Relaxed structures from a DFT study of a Si vacancy near the interface of HfO2/SiO2 on Si(110)

They can include metastable forms and reference structures, such as a clean host or a free molecule. Learned potentials proposed many of the starting structures, and made any amorphous part.

A periodic cell (H4Hf34O130Si121, charge -1, net moment 1 μB), relaxed in r2SCAN:
289
Lattice="10.8885 0 0 0 11.549 0 -0.6497 0.8591 35.8661" pbc="T T T"
Si 1.203 3.907 0.134
Si 2.525 9.915 0.09
Si 6.766 4.03 0.297
Si 8.002 6.126 0.268
Si 6.636 8.038 0.321
Si 7.909 10.055 0.389
Si 1.222 0.252 0.534
Si 6.54 0.408 0.547
Si 2.64 2.119 0.454
Si 8.115 2.115 0.509
O 0.669 7.637 1.089
Si 3.788 5.995 2.019
Si 3.837 9.78 2.15
Si -0.028 4.213 2.207
Si 5.23 7.87 2.226
Si 9.548 2.227 2.329
Si 5.338 4.199 2.253
Si 9.249 5.958 2.298
Si 9.322 9.888 2.305
Si 5.145 0.209 2.362
Si 10.76 0.216 2.42
Si 3.982 2.241 2.353
Si 10.593 7.874 2.393
Si 2.666 6.034 4.127
Si 2.538 9.822 4.148
Si 6.656 0.233 4.188
Si 2.547 2.215 4.22
Si 8.043 2.176 4.185
Si 6.64 4.069 4.203
Si 1.235 4.171 4.207
Si 7.959 5.994 4.239
Si 1.186 7.894 4.236
Si 6.61 7.933 4.152
Si 7.987 9.839 4.237
Si 1.254 0.236 4.27
Si 5.288 0.245 6.106
Si 10.737 0.232 6.141
Si 3.922 2.17 6.133
Si 9.379 2.162 6.143
Si 5.281 4.085 6.126
Si 10.736 4.101 6.137
Si 3.912 6.007 6.127
Si 9.357 6.014 6.133
Si 5.282 7.919 6.094
Si 3.939 9.847 6.076
Si 10.737 7.923 6.165
Si 9.37 9.851 6.153
Si 1.233 0.222 8.019
Si 6.629 0.239 8.043
Si 7.989 6.01 8.041
Si 6.613 7.923 8.024
Si 2.596 9.854 8.037
Si 2.573 2.161 8.059
Si 8.008 2.161 8.078
Si 1.208 4.082 8.093
Si 6.637 4.076 8.052
Si 2.59 5.99 8.09
Si 1.237 7.931 8.068
Si 7.978 9.845 8.066
Si 9.414 6.023 9.907
Si 10.703 11.755 9.862
Si 9.405 2.148 9.998
Si 3.893 2.167 10.014
Si -0.16 4.096 10.041
Si 5.314 4.054 10.006
Si -0.134 7.947 9.972
Si 5.253 7.91 9.953
Si 9.352 9.845 9.981
Si 3.916 9.854 10.016
Si 5.273 11.784 9.968
Si 3.917 5.956 10.055
Si 6.854 4.043 11.817
Si 8.094 6.018 11.807
Si 6.703 7.899 11.787
Si 1.124 11.758 11.751
Si 2.372 2.194 11.851
Si 1.248 7.894 11.881
Si 8.031 9.847 11.947
Si 6.668 11.796 11.855
Si 8.117 2.079 11.979
Si 2.546 5.962 12.009
Si 2.527 9.87 11.963
Si 1.026 4.091 12.114
Si 5.373 4.115 13.546
Si 5.154 0.457 13.615
Si 3.828 2.36 13.608
Si 5.38 8.02 13.684
Si 4.098 9.942 13.747
Si -0.123 11.724 13.708
Si 4.063 6.021 13.824
Si 9.288 6.017 13.815
Si -0.069 7.807 13.787
Si 9.488 9.707 13.845
Si 9.229 1.912 14.115
Si 10.448 4.007 14.153
O 1.244 11.847 14.689
H 5.866 0.723 14.869
H 8.303 6.238 14.913
O 6.352 8.344 14.975
O 3.281 2.794 15.146
O 5.633 3.963 15.223
O 0.846 7.833 15.194
O 3.508 5.492 15.327
O 8.759 9.354 15.3
O 8.246 1.488 15.41
O 3.846 9.727 15.382
O 0.26 4.235 15.67
Si 4.106 4.041 15.86
Si 7.276 9.238 15.94
O 6.84 10.795 16.133
Si 1.251 11.544 16.262
O 0.418 10.167 16.44
Si 7.612 0.596 16.629
Si 0.922 8.634 16.584
Si 3.444 9.921 16.909
O 0.506 1.173 17.018
O 2.692 11.361 16.964
Si -0.122 4.506 17.204
O 2.416 8.689 17.212
O 9.411 5.394 17.368
O 7.195 8.493 17.362
O 6.528 1.425 17.536
O 4.049 3.922 17.456
O -0.051 8.006 17.687
O 8.786 11.667 17.651
O 1.071 5.254 18.015
O 10.417 3.18 18.06
O 4.532 9.922 18.113
Si 0.476 1.937 18.415
Si 8.644 5.757 18.72
O 7.053 5.882 18.653
O 1.936 2.32 19.029
Si 6.511 1.803 19.119
O 8.982 7.332 19.179
Hf 6.851 7.937 19.184
Si 10.484 8.001 19.241
O 7.31 3.165 19.358
Hf 3.652 3.711 19.364
Hf 9.123 11.14 19.5
Si 1.256 5.547 19.62
O -0.106 1.015 19.654
O 4.77 7.896 19.672
Si 4.223 9.473 19.662
O 5.004 2.056 19.767
O 2.841 5.579 19.866
O 7.717 9.623 19.886
O 7.257 0.611 19.98
O 0.589 6.987 20.006
O 10.383 9.445 19.97
O 8.998 4.989 20.105
O 2.73 9.797 20.137
O 0.581 4.37 20.497
O 5.024 4.776 20.519
Hf 6.999 4.55 20.74
O 5.228 10.111 20.757
O 6.7 6.718 21.027
Hf 1.616 1.466 21.09
O 3 2.956 21.164
Hf 4.489 6.633 21.432
O 9.037 11.294 21.541
Hf 6.912 10.757 21.607
O 3.181 12.027 21.804
Hf 10.098 4.665 21.938
Hf 4.591 2.105 22.011
O 3.085 7.957 22.022
O 0.729 11.195 21.996
O 6.394 3.054 22.069
O 9.55 7.431 22.095
Hf 9.997 9.422 22.222
Hf 2.495 9.992 22.15
O 8.074 5.019 22.551
O 7.801 9.203 22.593
O 5.662 11.997 22.631
O 9.455 2.868 22.687
O 3.4 5.569 22.818
Hf 7.733 7.127 22.82
O 1.021 2.152 22.852
O 0.946 8.778 22.949
O 0.523 5.542 23.014
O 5.605 7.406 23.122
Hf 10.148 0.867 23.241
Hf 1.784 6.979 23.465
O 3.744 2.884 23.752
Hf 7.59 2.907 23.75
O 3.788 10.006 23.774
O 8.248 0.975 23.918
O 9.791 10.474 23.883
O 5.962 4.693 24.457
Hf 3.997 4.833 24.564
O 6.295 10.111 24.62
Hf 4.988 11.661 24.589
Hf 4.881 8.482 24.655
O 6.038 1.881 24.767
Hf 1.913 2.27 24.772
O 8.339 6.753 24.762
O 3.326 7.126 24.844
O 0.203 1.088 25.022
O 3.141 0.73 25.277
O 2.072 4.257 25.314
O 0.69 6.803 25.373
Hf 8.292 10.518 25.398
O 7.95 3.523 25.647
Hf 7.153 5.455 26.014
O 5.855 7.076 26.024
O 9.76 9.228 26
Hf 9.809 7.35 26.13
O 8.889 11.974 26.512
O 4.541 9.239 26.65
O 5.33 11.807 26.647
Hf 6.405 2.362 26.717
O 3.867 5.437 26.679
Hf 1.729 5.682 26.842
O 1.589 1.993 26.889
O 7.384 9.732 27.024
O 4.367 2.572 27.149
Hf -0.084 11.978 27.066
O 8.579 6.15 27.336
Hf 3.264 0.754 27.424
O 6.197 4.299 27.378
Hf 4.481 7.344 27.517
O 1.757 10.781 27.498
O 0.124 4.636 27.562
O 2.47 7.553 27.675
O -0.084 7.368 27.987
Hf 5.805 10.189 27.957
Hf 4.376 4.176 28.415
Hf 1.13 8.963 28.425
O -0.417 1.668 28.494
O 6.739 1.765 28.535
O 2.434 4.54 28.497
O 10.356 10.347 28.495
Hf 1.012 3.006 28.688
Hf 9.745 5.658 28.995
O 5.417 8.493 29
O 4.326 11.426 29.007
O 4.912 6.041 29.064
O 2.638 1.816 29.235
O 7.922 11.297 29.45
O 8.215 4.61 29.713
Si 9.343 10.553 29.755
Si 7.266 1.166 29.921
O 0.141 4.303 30.107
O 8.85 9.114 30.194
O 4.656 3.284 30.294
O 1.586 8.655 30.279
Hf 4.112 1.151 30.567
O 8.341 2.152 30.579
O 9.709 6.786 30.617
Hf 5.361 7.173 30.707
O 6.035 0.887 30.916
O 10.19 11.348 30.867
Si 8.129 3.698 31.04
O 7.198 7.425 31.307
Si 8.741 7.909 31.258
O 3.923 8.266 31.423
O 0.319 2.198 31.49
Si -0.024 3.784 31.656
Si 5.16 4.002 31.713
O 4.792 5.545 31.73
Si 2.345 8.313 31.709
O 6.754 3.843 31.849
O 3.225 11.762 32.008
Si -0.346 0.81 32.063
O 9.333 4.013 32.084
O 1.884 6.941 32.444
O 1.004 4.508 32.643
O 9.162 8.556 32.695
O 2.017 9.495 32.746
O 4.418 3.026 32.788
O 9.211 1.09 32.921
O 0.781 11.71 32.997
Si 2.251 11.056 33.08
Si 1 5.963 33.387
O -0.515 6.491 33.443
Si 9.715 7.85 34.059
Si 4.404 3.013 34.432
Si 8.959 1.168 34.514
O 2.787 11.158 34.606
O 8.111 2.495 34.9
O 2.868 2.955 34.906
O 5.13 4.398 34.894
O 1.425 5.762 34.947
O 5.146 1.676 34.967
O 8.49 7.314 34.977
H 5.115 8.898 34.971
O 8.245 11.324 34.966
O -0.475 1.343 35.162
H -0.598 4.302 35.167
Si 0.559 8.847 35.45

A periodic cell (H4Hf34O130Si121, charge -1, net moment 1 μB), relaxed in r2SCAN:
289
Lattice="10.8885 0 0 0 11.549 0 -0.6497 0.8591 35.8661" pbc="T T T"
Si 2.51 5.753 0.195
Si 7.98 5.902 0.211
Si 6.715 7.926 0.175
Si 7.885 10.011 0.236
Si 6.706 3.903 0.293
Si 6.473 0.323 0.444
Si 2.563 2.061 0.425
Si 2.274 9.674 0.425
Si 8.067 2.015 0.461
Si 1.13 3.897 0.493
Si 1.177 0.183 0.559
Si 0.001 8.048 1.356
Si 3.988 5.916 2.067
Si 9.45 6.092 2.086
Si 5.324 7.885 2.117
Si 9.393 9.818 2.086
Si 5.37 4.008 2.241
Si 3.86 9.75 2.196
Si 5.171 0.151 2.328
Si 3.933 2.132 2.32
Si 10.723 0.193 2.426
Si 9.421 2.127 2.353
Si 10.682 4.088 2.363
Si 1.128 7.902 3.823
Si 2.574 6.019 4.025
Si 6.682 0.141 4.139
Si 6.73 4.08 4.149
Si 8.101 6.02 4.062
Si 6.654 7.876 4.084
Si 8.066 9.76 4.072
Si 1.258 0.16 4.248
Si 2.54 2.142 4.205
Si 7.999 2.101 4.204
Si 1.221 4.092 4.216
Si 2.557 9.742 4.159
Si -0.085 7.881 5.925
Si 5.319 4.077 6.048
Si 3.919 5.981 6.005
Si 9.393 5.998 6.038
Si 5.306 7.881 6.026
Si 9.395 9.779 6.04
Si 5.312 0.174 6.057
Si 10.742 0.174 6.107
Si 3.975 2.13 6.07
Si 9.393 2.114 6.119
Si 10.742 4.064 6.139
Si 3.948 9.798 6.069
Si 1.237 7.895 7.923
Si 2.607 2.125 8.001
Si 8.018 2.124 8.046
Si 6.657 4.053 7.994
Si 2.6 5.963 7.992
Si 8.022 5.982 7.96
Si 6.63 7.88 7.969
Si 2.607 9.807 8.013
Si 8.007 9.794 7.976
Si 1.253 11.733 7.977
Si 6.655 11.739 7.989
Si 1.233 4.044 8.066
Si 9.434 5.991 9.843
Si -0.165 11.724 9.824
Si -0.108 7.91 9.874
Si 5.27 7.879 9.907
Si 9.373 9.806 9.907
Si 5.29 11.743 9.913
Si 3.914 2.132 9.966
Si 9.421 2.117 9.967
Si 5.329 4.028 9.95
Si -0.137 4.065 10.013
Si 3.927 5.93 9.976
Si 3.925 9.818 9.99
Si 8.111 5.991 11.748
Si 1.136 11.73 11.723
Si 2.393 2.165 11.813
Si 6.864 4.018 11.772
Si 1.25 7.869 11.824
Si 6.714 7.87 11.751
Si 6.684 11.763 11.799
Si 8.125 2.053 11.947
Si 2.561 5.942 11.947
Si 2.539 9.84 11.941
Si 8.053 9.815 11.885
Si 1.045 4.065 12.089
Si 5.387 4.092 13.511
Si 5.178 0.425 13.566
Si 3.85 2.33 13.575
Si 5.398 7.998 13.663
Si 4.112 9.917 13.73
Si -0.119 11.709 13.679
Si 4.077 5.997 13.776
Si 9.297 5.994 13.763
Si -0.066 7.788 13.752
Si 9.49 9.688 13.809
Si 9.23 1.891 14.096
Si 10.453 3.988 14.134
O 1.236 11.848 14.672
H 5.926 0.685 14.8
H 8.299 6.215 14.851
O 6.357 8.329 14.965
O 3.298 2.765 15.112
O 5.639 3.949 15.191
O 0.826 7.812 15.178
O 3.505 5.464 15.272
O 8.75 9.349 15.261
O 8.264 1.469 15.408
O 3.878 9.727 15.37
O 0.235 4.23 15.664
Si 4.109 4.022 15.827
Si 7.278 9.232 15.929
O 6.846 10.791 16.133
Si 1.244 11.535 16.244
O 0.415 10.154 16.405
Si 7.625 0.587 16.633
Si 0.916 8.622 16.565
Si 3.446 9.914 16.892
O 2.688 11.35 16.939
O 0.502 1.155 17.017
Si -0.15 4.497 17.199
O 2.418 8.678 17.176
O 4.04 3.918 17.425
O 9.385 5.386 17.37
O 7.199 8.499 17.359
O 6.549 1.429 17.54
O -0.041 8.017 17.697
O 8.789 11.648 17.663
O 10.397 3.164 18.048
O 1.038 5.245 18.017
O 4.519 9.925 18.112
Si 0.469 1.931 18.408
Si 8.634 5.764 18.729
O 7.042 5.894 18.67
O 1.926 2.329 19.019
Si 6.516 1.813 19.123
O 8.978 7.342 19.176
Hf 6.848 7.951 19.189
Si 10.482 8.008 19.25
Hf 3.65 3.722 19.345
O 7.308 3.178 19.374
Hf 9.118 11.137 19.519
Si 1.233 5.535 19.622
O -0.111 1.017 19.656
O 4.77 7.921 19.69
Si 4.218 9.498 19.67
O 5.004 2.069 19.76
O 2.821 5.572 19.848
O 7.706 9.628 19.915
O 7.256 0.623 19.994
O 0.57 6.977 20.015
O 10.376 9.447 19.99
O 8.99 5.005 20.117
O 2.721 9.809 20.143
O 0.563 4.362 20.512
O 5.013 4.799 20.513
Hf 6.987 4.568 20.752
O 5.217 10.151 20.762
O 6.694 6.741 21.046
Hf 1.598 1.491 21.093
O 2.991 2.974 21.148
Hf 4.485 6.655 21.445
Hf 6.899 10.784 21.636
O 9.027 11.303 21.561
O 3.161 12.046 21.803
Hf 4.577 2.121 22.002
Hf 10.083 4.679 21.956
O 3.073 7.974 22.039
O 0.711 11.216 22.017
O 6.374 3.079 22.095
O 9.529 7.465 22.134
Hf 2.475 10.011 22.156
Hf 9.979 9.453 22.27
O 8.059 5.042 22.556
O 7.778 9.235 22.647
O 9.435 2.898 22.728
O 5.637 12.023 22.662
O 3.398 5.585 22.821
O 1.009 2.178 22.857
Hf 7.719 7.136 22.854
O 0.511 5.564 23.025
O 0.936 8.796 22.973
O 5.591 7.419 23.143
Hf 10.129 0.898 23.266
Hf 1.772 6.996 23.486
O 3.751 2.897 23.752
Hf 7.562 2.923 23.791
O 3.758 10.029 23.789
O 8.211 0.987 23.898
O 9.794 10.518 23.933
O 5.968 4.684 24.496
Hf 4.005 4.85 24.564
Hf 4.917 11.697 24.613
Hf 4.865 8.509 24.672
O 6.251 10.15 24.673
Hf 1.884 2.317 24.785
O 8.321 6.693 24.791
O 6.042 1.868 24.856
O 3.321 7.131 24.86
O 0.16 1.196 25.053
O 3.083 0.796 25.299
O 2.076 4.298 25.302
O 0.674 6.823 25.408
Hf 8.24 10.561 25.436
O 7.949 3.521 25.686
O 5.856 7.1 26.047
O 9.615 9.186 26.003
Hf 7.135 5.444 26.075
Hf 9.772 7.319 26.166
O 8.859 12.06 26.496
O 4.49 9.251 26.649
O 3.901 5.431 26.687
O 5.174 11.808 26.672
Hf 6.432 2.319 26.797
Hf 1.746 5.682 26.845
O 1.575 2.096 26.95
O 7.332 9.927 27.13
Hf -0.139 12.121 27.1
O 4.394 2.577 27.253
O 8.549 6.154 27.392
O 1.7 10.878 27.405
Hf 3.212 0.832 27.49
O 6.256 4.243 27.477
Hf 4.451 7.367 27.516
O 0.125 4.744 27.642
O 2.423 7.548 27.633
Hf 5.688 10.265 27.987
O -0.191 7.485 28.052
Hf 1.096 9.068 28.281
O 6.772 1.445 28.517
O -0.479 1.828 28.512
Hf 4.403 4.216 28.459
O 2.453 4.561 28.514
O 10.345 10.476 28.501
Hf 1.009 3.084 28.792
O 5.347 8.538 28.991
Hf 9.747 5.757 29.081
O 4.937 6.091 29.069
O 4.235 11.465 29.1
O 2.575 1.84 29.362
O 8.209 4.702 29.793
O 8.048 11.267 29.823
Si 9.545 10.667 29.914
Si 7.271 1.125 30.017
O 1.759 8.962 30.058
O 0.167 4.425 30.191
O 4.692 3.303 30.308
O 9.349 9.217 30.512
O 8.273 2.24 30.581
Hf 4.047 1.145 30.721
Hf 5.388 7.262 30.699
O 9.694 6.775 30.788
O -0.381 11.577 30.833
O 5.984 0.918 30.968
Si 8.126 3.766 31.103
O 7.229 7.694 31.177
Si 8.811 7.983 31.395
O 3.978 8.402 31.414
Si 2.377 8.481 31.495
O 0.453 2.389 31.643
Si 5.165 4.049 31.722
O 4.831 5.605 31.72
Si 0.015 3.96 31.761
O 6.753 3.888 31.935
O 1.786 7.03 31.903
Si -0.189 0.958 32.126
O 9.344 4.075 32.145
O 3.294 11.724 32.275
O 1.888 9.508 32.618
O 4.351 3.053 32.748
O 1.002 4.741 32.756
O 9.286 1.159 32.871
O 9.039 8.422 32.943
O 0.854 11.838 33.133
Si 1.294 6.275 33.242
Si 2.204 10.963 33.235
O -0.068 6.863 33.843
Si 9.528 7.703 34.31
Si 8.932 1.147 34.448
Si 4.296 2.992 34.394
O 2.376 6.395 34.462
O 8.35 6.68 34.769
O 2.472 10.676 34.818
O 8.12 11.324 34.761
O 4.997 1.626 34.916
O 8.119 2.493 34.856
O 2.75 2.975 34.852
O 5.049 4.345 34.888
H 5.129 8.775 34.874
O -0.559 1.209 35.215
H -0.441 4.626 35.194
O 9.87 8.7 35.539

A periodic cell (H4Hf34O130Si121, charge -1, net moment 1 μB), relaxed in r2SCAN:
289
Lattice="10.8885 0 0 0 11.549 0 -0.6497 0.8591 35.8661" pbc="T T T"
Si 7.86 5.806 0.237
Si 6.641 7.843 0.204
Si 2.646 9.837 0.229
Si 7.871 9.909 0.201
Si 6.643 3.811 0.329
Si 6.458 0.242 0.412
Si 2.531 2.018 0.375
Si 1.188 0.088 0.527
Si 8.047 1.925 0.465
Si 1.071 3.839 0.516
Si 2.082 5.961 0.465
Si 10.829 7.526 1.375
Si 9.434 9.557 2.019
Si 9.325 5.802 2.124
Si 3.847 5.895 2.11
Si 5.249 3.959 2.231
Si 5.278 7.802 2.154
Si 3.903 9.712 2.217
Si 5.186 0.112 2.328
Si 3.872 2.046 2.302
Si 9.396 1.894 2.361
Si 10.63 3.852 2.396
Si 10.731 11.509 2.4
Si 1.079 7.74 3.849
Si 8.072 9.632 4.024
Si 6.645 3.959 4.138
Si 2.539 5.897 4.11
Si 8.028 5.879 4.099
Si 6.629 7.769 4.098
Si 2.505 9.613 4.124
Si 6.682 11.574 4.137
Si 2.499 2.017 4.203
Si 7.961 1.988 4.202
Si 1.181 3.964 4.24
Si 1.223 11.58 4.248
Si 10.766 7.779 5.941
Si 9.36 5.888 6.049
Si 5.278 7.771 6.037
Si 3.908 9.677 6.042
Si 9.358 9.674 6.028
Si 5.283 11.596 6.041
Si 3.941 2.004 6.066
Si 9.355 2.017 6.121
Si 5.281 3.948 6.064
Si 3.901 5.86 6.053
Si 10.701 11.619 6.101
Si 10.709 3.956 6.16
Si 1.206 7.797 7.932
Si 2.578 2.022 8
Si 7.986 2.023 8.048
Si 6.631 3.951 7.999
Si 2.573 5.868 8.022
Si 7.991 5.884 7.967
Si 6.602 7.785 7.977
Si 2.575 9.71 7.998
Si 7.977 9.699 7.97
Si 1.218 11.636 7.969
Si 6.62 11.638 7.981
Si 1.209 3.946 8.078
Si 9.409 5.906 9.845
Si 10.697 11.639 9.82
Si -0.137 7.827 9.879
Si 5.244 7.798 9.914
Si 9.348 9.724 9.899
Si 5.262 11.659 9.908
Si 3.888 2.049 9.965
Si 9.396 2.032 9.964
Si 5.302 3.945 9.952
Si -0.162 3.98 10.02
Si 3.903 5.849 9.995
Si 3.896 9.735 9.978
Si 1.114 11.662 11.716
Si 2.373 2.094 11.817
Si 6.843 3.948 11.767
Si 8.089 5.922 11.75
Si 1.223 7.797 11.827
Si 6.695 7.803 11.753
Si 6.66 11.692 11.79
Si 8.101 1.984 11.94
Si 8.032 9.749 11.878
Si 2.51 9.768 11.929
Si 2.54 5.873 11.96
Si 1.025 3.996 12.094
Si 5.371 4.03 13.506
Si 5.153 0.358 13.555
Si 3.833 2.269 13.579
Si 5.384 7.947 13.666
Si 4.083 9.854 13.714
Si -0.139 11.67 13.671
Si 4.066 5.94 13.779
Si 9.275 5.947 13.766
Si -0.09 7.746 13.757
Si 9.473 9.65 13.8
Si 9.21 1.852 14.086
Si 10.437 3.946 14.133
O 1.218 11.839 14.657
H 5.909 0.587 14.789
H 8.273 6.159 14.852
O 6.339 8.315 14.961
O 3.29 2.707 15.119
O 5.632 3.889 15.184
O 0.804 7.793 15.182
O 3.498 5.407 15.275
O 8.734 9.329 15.256
O 8.241 1.442 15.396
O 3.847 9.671 15.355
O 0.221 4.205 15.659
Si 4.106 3.966 15.827
Si 7.264 9.213 15.927
O 6.839 10.771 16.157
Si 1.244 11.531 16.23
O 0.408 10.153 16.393
Si 7.618 0.574 16.638
Si 0.897 8.618 16.56
Si 3.433 9.89 16.878
O 2.694 11.336 16.908
O 0.523 1.157 17.016
Si -0.151 4.495 17.194
O 2.395 8.668 17.184
O 4.05 3.88 17.425
O 9.386 5.387 17.369
O 7.193 8.472 17.353
O 6.549 1.429 17.541
O -0.068 8.029 17.692
O 8.798 11.656 17.657
O 1.037 5.256 17.999
O 10.409 3.165 18.052
O 4.511 9.912 18.092
Si 0.49 1.937 18.406
Si 8.641 5.774 18.728
O 7.049 5.901 18.677
O 1.942 2.343 19.022
Si 6.526 1.832 19.12
O 8.98 7.351 19.186
Hf 6.858 7.964 19.193
Hf 3.664 3.739 19.349
Si 10.482 8.023 19.251
O 7.309 3.203 19.36
Hf 9.136 11.159 19.515
Si 1.245 5.551 19.602
O -0.089 1.025 19.654
O 4.78 7.941 19.699
Si 4.222 9.515 19.659
O 5.019 2.085 19.771
O 2.833 5.588 19.82
O 7.717 9.653 19.889
O 7.278 0.65 19.989
O 0.584 6.993 20
O 10.386 9.463 19.989
O 9.005 5.015 20.116
O 2.73 9.834 20.143
O 0.582 4.383 20.504
O 5.024 4.821 20.522
O 5.227 10.186 20.735
Hf 7.001 4.589 20.75
O 6.711 6.756 21.046
Hf 1.613 1.518 21.097
O 3.007 3 21.151
Hf 4.507 6.684 21.452
Hf 6.91 10.805 21.613
O 9.037 11.33 21.559
O 3.18 0.528 21.802
Hf 4.598 2.152 22.004
Hf 10.109 4.709 21.951
O 3.096 8.01 22.043
O 0.727 11.246 22.023
O 6.398 3.107 22.094
O 9.553 7.491 22.125
Hf 2.496 10.044 22.157
Hf 9.993 9.483 22.265
O 8.085 5.067 22.563
O 7.785 9.251 22.608
O 9.466 2.923 22.712
O 5.669 12.053 22.654
O 3.412 5.624 22.825
Hf 7.744 7.167 22.848
O 1.034 2.207 22.865
O 0.534 5.598 23.021
O 0.954 8.832 22.973
O 5.613 7.458 23.133
Hf 10.155 0.927 23.281
Hf 1.791 7.034 23.488
O 3.771 2.944 23.751
Hf 7.598 2.976 23.784
O 3.797 10.083 23.777
O 8.259 1.046 23.945
O 9.786 10.538 23.928
O 5.993 4.758 24.491
Hf 4.028 4.891 24.565
Hf 4.972 11.746 24.615
Hf 4.894 8.558 24.653
O 6.298 10.196 24.68
O 6.07 1.936 24.83
Hf 1.912 2.36 24.787
O 8.355 6.789 24.794
O 3.345 7.188 24.857
O 0.205 1.208 25.061
O 3.132 0.85 25.305
O 2.093 4.346 25.302
O 0.689 6.873 25.409
Hf 8.283 10.622 25.479
O 7.977 3.595 25.676
O 5.882 7.169 26.044
Hf 7.17 5.525 26.066
O 9.689 9.282 26.053
Hf 9.806 7.405 26.182
O 8.913 12.113 26.535
O 4.502 9.316 26.622
O 3.914 5.491 26.677
O 5.253 11.893 26.669
Hf 6.468 2.411 26.779
Hf 1.761 5.733 26.844
O 1.6 2.158 26.951
Hf -0.082 12.174 27.127
O 4.43 2.659 27.221
O 7.363 9.964 27.159
O 8.586 6.227 27.393
O 1.76 10.942 27.434
Hf 3.255 0.915 27.475
O 6.275 4.342 27.457
Hf 4.457 7.425 27.498
O 2.439 7.607 27.63
O 0.148 4.796 27.664
Hf 5.688 10.306 27.96
O -0.153 7.552 28.065
Hf 1.141 9.131 28.316
Hf 4.429 4.286 28.446
O 6.889 1.655 28.523
O -0.418 1.88 28.546
O 2.481 4.643 28.518
O -0.466 10.533 28.552
Hf 1.035 3.173 28.82
O 5.287 8.614 28.99
Hf 9.771 5.849 29.101
O 4.939 6.162 29.063
O 4.316 11.567 29.063
O 2.655 1.962 29.329
O 8.24 4.803 29.83
O 8.184 11.428 29.793
Si 7.389 1.266 30.004
Si 9.647 10.785 29.968
O 1.762 9.009 30.112
O 0.223 4.55 30.23
O 4.781 3.413 30.299
Hf 4.172 1.289 30.649
O 8.378 2.359 30.636
O 9.385 9.379 30.64
Hf 5.367 7.336 30.692
O 9.682 6.915 30.77
O 6.096 1.023 30.934
O -0.234 11.675 30.866
O 7.211 7.816 31.074
Si 8.186 3.88 31.152
Si 8.776 8.098 31.393
O 3.97 8.451 31.463
Si 2.376 8.593 31.574
O 0.485 2.521 31.674
Si 5.221 4.127 31.741
O 4.864 5.677 31.745
Si 0.077 4.098 31.811
O 6.806 3.975 31.981
O 1.728 7.203 32.076
O 3.4 11.869 32.148
Si -0.099 1.068 32.161
O 9.401 4.217 32.189
O 4.393 3.082 32.717
O 1.961 9.703 32.651
O 1.073 4.86 32.826
O 9.352 1.16 32.884
O 8.861 8.462 32.975
Si 2.363 11.172 33.171
O 1.003 12.04 33.174
Si 1.161 6.417 33.366
O -0.348 6.765 33.743
Si 9.328 7.655 34.296
Si 8.905 1.064 34.436
Si 4.296 2.948 34.362
O 8.151 6.631 34.742
O 2.008 6.769 34.717
O 2.878 11.017 34.706
O 8.036 11.261 34.687
O 2.745 2.919 34.814
O 5.011 1.588 34.876
O 8.131 2.427 34.867
O 5.022 4.299 34.891
H 5.049 8.65 34.909
H -0.523 4.585 35.231
O -0.621 1.004 35.255
O 9.735 8.579 35.562
